DFT results

RbNaPH (P3m1)
functional: r²SCAN
mass density: 2.341 g/cc
mean nearest-neighbour distance: 2.202 Å
cell length a: 5.034 Å
c-axis length: 4.541 Å
mean bond length between the Rb site and its 3 nearest neighbours: 3.030 Å

monoclinic TaNbGe2Si2 (C2/m)
functional: r²SCAN
mass density: 8.556 g/cc
mean nearest-neighbour distance: 2.712 Å
cell length a: 8.959 Å
cell parameter along the b axis: 3.329 Å
c-axis length: 6.659 Å
conventional unit-cell parameter β: 111.7 degrees

orthorhombic Sr2PtO4 (strontium platinum oxide) (Imma)
functional: r²SCAN
mass density: 6.436 g/cc
mean nearest-neighbour distance: 2.137 Å
cell length a: 6.526 Å
cell parameter along the b axis: 6.938 Å
c-axis length: 9.901 Å
mean first-shell distance at the Sr site: 2.434 Å

orthorhombic Mg-Ti-Zr-Pd compound MgTiZrPd (Cmm2)
functional: r²SCAN
mass density: 5.945 g/cc
mean nearest-neighbour distance: 2.783 Å
average distance d_avg from Ti to the 13 nearest atoms: 2.938 Å